DFT results

| formula | system | theory | remark | result |
|---|---|---|---|---|
| the gas-phase reaction SiH3(NiPr2) + NH3 → SiH2(NH2)(NiPr2) + H2 | - | ωB97M(2)//PBE0-D3(BJ) | - | reaction enthalpy at 298 K -51.8 kJ/mol |
| reaction of SiH<sub>3</sub>N(CH<sub>3</sub>)<sub>2</sub> with SiHCl<sub>3</sub> to form CH<sub>3</sub>N(CH<sub>3</sub>)SiH<sub>2</sub>SiCl<sub>3</sub> and H<sub>2</sub> in the gas phase | - | PBE0-D3(BJ)//ωB97X-D3(BJ) | not checked against measurements | reaction enthalpy at 298 K -6.9 kJ/mol |
| gas-phase reaction La(NEt2)3 → La(NHEt)(NEt2)2 + C2H4 | - | ωB97M(2)//PBE0-D3(BJ) | not checked against measurements | reaction enthalpy at 298 K 84.6 kJ/mol |
| the gas-phase abstraction SiH(N(CH3)2)3 + H → Si(N(CH3)2)3 + H2 | - | ωB97M-V//ωB97X-D3(BJ) | - | reaction enthalpy at 298 K -30.2 kJ/mol; Gibbs energy of reaction at 100 °C and 1 bar -46.9 kJ/mol; Gibbs energy of reaction at 200 °C and 1 bar -51.2 kJ/mol; Gibbs energy of reaction at 300 °C and 1 bar -55.4 kJ/mol; Gibbs energy of reaction at 400 °C and 1 bar -59.5 kJ/mol |
| gas-phase ligand substitution of TaF<sub>5</sub> with SiH<sub>3</sub>N(CH<sub>3</sub>)<sub>2</sub>, giving Ta(N(CH<sub>3</sub>)<sub>2</sub>)F<sub>4</sub> and releasing SiH<sub>3</sub>F | - | PBE0-D3(BJ)//ωB97X-D3(BJ) | not checked against measurements | reaction enthalpy at 298 K -27.3 kJ/mol |
| gas-phase reaction Si(nPr)Cl3 → SiHCl3 + propene | - | r2SCAN-D4//PBE0-D3(BJ) | not checked against measurements | reaction enthalpy at 298 K 140.1 kJ/mol |
| the gas-phase abstraction SiCl(CH3)3 + H → Si(CH3)3 + HCl | - | PW6B95-D3(BJ)//ωB97X-D3(BJ) | - | reaction enthalpy at 298 K 61.4 kJ/mol |
| the gas-phase oxidative addition RhCl(CO) + H2O → RhH(OH)Cl(CO) | - | PW6B95-D3(BJ)//ωB97X-D3(BJ) | the same calculation in ωB97M-V missed its lab check on transition metals' reaction enthalpies | reaction enthalpy at 298 K 2.9 kJ/mol |
| gas-phase reaction C6H5NH2 + Si(NH2)(OSiH3)3 → NH3 + Si(OSiH3)3(NHC6H5) | second reactant: a molecular model of an amino group on oxide; surface modeled: silicon oxynitride | PBE0-D3(BJ)//ωB97X-D3(BJ) | not checked against measurements | reaction enthalpy at 298 K -8.9 kJ/mol |
| gas-phase reaction Al(N(CH3)2)2(CH3O) → Al(N(CH3)2)(CH3N)(CH3O) + CH3 | - | r2SCAN+rVV10//PBE0-D3(BJ) | not checked against measurements | reaction enthalpy at 298 K 328.7 kJ/mol |
| gas-phase reaction HfCp2Cl2 + C6H5OH → Hf(OC6H5)Cp2Cl + HCl | second reactant: a molecular model of a phenolic hydroxyl; surface modeled: an oxidised carbon mask, or a resist | ωB97M-V//ωB97X-D3(BJ) | not checked against measurements | reaction enthalpy at 298 K 17.5 kJ/mol; Gibbs energy of reaction at 100 °C and 1 bar 31.5 kJ/mol; Gibbs energy of reaction at 200 °C and 1 bar 36.2 kJ/mol; Gibbs energy of reaction at 300 °C and 1 bar 41.0 kJ/mol; Gibbs energy of reaction at 400 °C and 1 bar 45.8 kJ/mol |
| the gas-phase reaction CoCp(CO)2 + Si(OH)(NH2)3 → Co(OSi(NH2)3)(CO)2 + CpH | second reactant: a molecular model of a silanol on nitride; surface modeled: silicon nitride | r2SCAN-D4//ωB97X-D3(BJ) | not checked against measurements; the new group bends back onto the metal, which a surface may not allow; a ground state's spin is unsure | reaction enthalpy at 298 K 109.6 kJ/mol |
| the gas-phase abstraction WBr5 + SiH3 → WBr4 + SiH3Br | - | PW6B95-D3(BJ)//ωB97X-D3(BJ) | the same calculation in ωB97M-V missed its lab check on transition metals' reaction enthalpies; strong spin-orbit coupling is left out | reaction enthalpy at 298 K -197.6 kJ/mol |
| gas-phase reaction ZrCl3(NEt2) → ZrCl3(NHEt) + C2H4 | - | ωB97M-V//PBE0-D3(BJ) | not checked against measurements | reaction enthalpy at 298 K 83.4 kJ/mol; Gibbs energy of reaction at 298 K and 1 bar 33 kJ/mol; Gibbs energy of reaction at 500 K and 1 bar -3 kJ/mol; Gibbs energy of reaction at 700 K and 1 bar -39 kJ/mol |
| gas-phase abstraction pathway from AlF<sub>3</sub> + CH<sub>3</sub> to AlF<sub>2</sub> + CH<sub>3</sub>F | - | r2SCAN-D4//ωB97X-D3(BJ) | - | reaction enthalpy at 298 K 187.3 kJ/mol |
| gas-phase reaction AsH2(vinyl) → AsH3 + C2H2 | - | ωB97M(2)//PBE0-D3(BJ) | not checked against measurements | reaction enthalpy at 298 K 142.4 kJ/mol |
| the gas-phase reaction Hf(CH3O)3Cp + Si(OH)2(OSiH3)2 → Hf(OSi(OH)(OSiH3)2)(CH3O)3 + CpH | second reactant: a molecular model of a geminal silanol; surface modeled: silica | ωB97M-V//ωB97X-D3(BJ) | not checked against measurements | reaction enthalpy at 298 K -21.3 kJ/mol; Gibbs energy of reaction at 100 °C and 1 bar -14.6 kJ/mol; Gibbs energy of reaction at 200 °C and 1 bar -12.4 kJ/mol; Gibbs energy of reaction at 300 °C and 1 bar -10.2 kJ/mol; Gibbs energy of reaction at 400 °C and 1 bar -7.8 kJ/mol |
| gas-phase reaction SiH3(StBu) → SiH3(SH) + Me2C=CH2 | - | r2SCAN-D4//PBE0-D3(BJ) | not checked against measurements | reaction enthalpy at 298 K 74.5 kJ/mol |
| gas-phase reaction MoOCl4 + Si(CH3)(OSiH3)3 → MoO(CH3)Cl3 + SiCl(OSiH3)3 | second reactant: a molecular model of a methyl; surface modeled: a low-k organosilicate | CCSD(T)//ωB97X-D3(BJ) | not checked against measurements | reaction enthalpy at 298 K -10.0 kJ/mol |
| the gas-phase reaction Si(CH3)3(N(C(CH3)(NCH(CH3)2))(CH(CH3)2)) → Si(CH3)3(NHCH(CH3)2) + CH3CH(CH3)NCCH2 | - | optB88-vdW//PBE0-D3(BJ) | not checked against measurements | reaction enthalpy at 298 K 111.2 kJ/mol |
| gas-phase silylation Cu(Me-amd) + SiH4 → Cu(SiH3) + HMe-amd | HMe-amd: N,N'-dimethylacetamidine, Me-amd: N,N'-dimethylacetamidinate | PW6B95-D3(BJ)//ωB97X-D3(BJ) | not checked against measurements | reaction enthalpy at 298 K -18.1 kJ/mol |
| gas-phase reaction BMe2(OMe) → BHMe2 + HCHO | - | ωB97M(2)//PBE0-D3(BJ) | not checked against measurements | reaction enthalpy at 298 K 230.8 kJ/mol |
| the gas-phase oxygen transfer Ru(C2H5)Cp(CO) + N2O → RuO(C2H5)Cp(CO) + N2 | - | PBE0-D3(BJ)//ωB97X-D3(BJ) | the same calculation in ωB97M-V missed its lab check on transition metals' reaction enthalpies | reaction enthalpy at 298 K -66.3 kJ/mol |
| abstraction SiH(CH<sub>3</sub>)<sub>3</sub>(g) + O(g) → SiH(CH<sub>2</sub>)(CH<sub>3</sub>)<sub>2</sub>(g) + OH(g) | - | PBE0-D3(BJ)//ωB97X-D3(BJ) | - | reaction enthalpy at 298 K -11.7 kJ/mol |